a free-standing (101) film of 8 cation layers cut from polar orthorhombic (Pca21) HfO2 (polar axis c, with 3 NH3 taken up on each face per 36 Å² cell) was studied in r²SCAN+rVV10 (remark: not checked against measurements; it may have no barrier to the lower form; some molecules are loosely bound and turn easily; sensitive to the arrangement of H; only metastable; the k-mesh can miss a band edge), where its IE (positive polar face) equals 2.69 eV, its ionisation energy at the polarisation's negative face equals 5.19 eV, its P+ surface electron affinity equals 0.93 eV, its EA (negative polar face) equals 3.43 eV and its theoretical band gap Eg (counting any surface states) equals 1.8 eV. Within HSE06 on r²SCAN+rVV10 geometries, a free-standing (110) film of 8 cation layers cut from tetragonal (P42/nmc) ZrO2 (indexed on a 3.6 × 3.6 × 5.2 Å cell, bare) (remark: not checked against measurements; it may have no barrier to the lower form; only metastable; the k-mesh can miss a band edge) is found to have a two-surface average ionization energy (IE) of 8.16 eV, an electron affinity referenced to the mean vacuum level of the two surfaces of 3.39 eV and a theoretical band gap Eg (counting any surface states) of 4.8 eV. Within one-shot HSE06 on r²SCAN+rVV10 orbitals and geometries, a substrate-free Hf0.5Zr0.5O2 film with a thickness of 12 cation layers, cut parallel to the (101) plane of the polar Pca21 crystal (P ∥ c, alt. Hf/Zr planes, 1×2 cell, 1 O²⁻ per 74 Å² relocated from (−) face to (+) face) (remark: this method missed its lab check; the k-mesh can miss a band edge) is found to have an IE from the bulk valence band edge (P⁺ face) of 7.94 eV and a bulk-based ionization potential (IP) of the negative polar face of 6.99 eV. the 4-cation-layer free-standing (10-10) slab of hexagonal wurtzite AlN (P63mc) (adsorbate-free) was studied in r²SCAN+rVV10 (remark: the same calculation in HSE06 missed its lab check; the k-mesh can miss a band edge), where its E_vac − E_VBM(bulk) averaged over both surfaces equals 6.29 eV. Within r²SCAN+rVV10, a freestanding (11-20)-oriented α-Al2O3 (corundum structure, R-3c) film 6 cation layers thick (indexed in a 4.8 × 4.8 × 13.0 Å basis, double-sided HF adsorption, 2 per side per 36 Å² cell) (remark: the same calculation in HSE06 missed its lab check; sensitive to the arrangement of H; the k-mesh can miss a band edge) is found to have an E_vac − E_VBM(bulk) averaged over both surfaces of 8.07 eV. Within r²SCAN+rVV10, the 6-cation-layer free-standing (10-10) slab of hexagonal wurtzite ZnO (P63mc) (2×1 cell, with 1 × (O replaced by 2 F) on each face per 34 Å² cell) (remark: the same calculation in HSE06 missed its lab check; the k-mesh can miss a band edge) is found to have an E_vac − E_VBM(bulk) averaged over both surfaces of 7.06 eV. an isolated slab with 6 metal-atom layers built from bulk P42/nmc HfO2 in the (101) orientation (indexed on a 3.6 × 3.6 × 5.2 Å cell, 1×2 cell, bare, doped with 2 Y for Hf and 1 O vacancy per 89 Å² cell, dopants in the middle layers) was studied in r²SCAN+rVV10 (remark: not checked against measurements; the doped film is only metastable; the k-mesh can miss a band edge), where its ionisation energy on the higher-vacuum-level side equals 7.06 eV, its E_vac − E_VBM at the surface with the lower E_vac equals 6.87 eV, its electron affinity χ on the side with the higher vacuum level equals 2.50 eV, its electron affinity Eea of the termination with the lower vacuum energy equals 2.31 eV and its theoretical band gap Eg (counting any surface states) equals 4.6 eV. Within HSE06 on r²SCAN+rVV10 geometries, the 3-cation-layer free-standing (0001) slab of hexagonal wurtzite GaN (P63mc) (bare, faces named by its polarization as cut) (remark: not checked against measurements; the film left that phase as it relaxed, and what it became depends on the search; the k-mesh can miss a band edge) is found to have an IE (positive polar face) of 5.99 eV, an ionisation energy at the polarisation's negative face of 5.99 eV, a P+ surface electron affinity of 2.31 eV, an EA (negative polar face) of 2.31 eV and a theoretical band gap Eg (counting any surface states) of 3.7 eV. a free-standing (001) film of 6 cation layers cut from anatase (I41/amd) TiO2 (2×2 cell, with 3 NH3 taken up on each face per 57 Å² cell) was studied in one-shot HSE06 on r²SCAN+rVV10 orbitals and geometries (remark: this method missed its lab check; sensitive to the arrangement of H; the k-mesh can miss a band edge), where its ionisation energy from the bulk band edge (face with the higher vacuum level) equals 6.28 eV and its bulk-referenced IP of the surface with the lower vacuum energy equals 5.71 eV. a freestanding (01-12)-oriented α-Ga2O3 (corundum structure, R-3c) film 4 cation layers thick (5.0 x 5.0 x 13.4 Å reference cell for hkl, uncovered surfaces) was studied in r²SCAN+rVV10 (remark: not checked against measurements; the k-mesh can miss a band edge), where its two-surface average ionization energy (IE) equals 6.96 eV, its electron affinity referenced to the mean vacuum level of the two surfaces equals 4.04 eV and its theoretical band gap Eg (counting any surface states) equals 2.9 eV.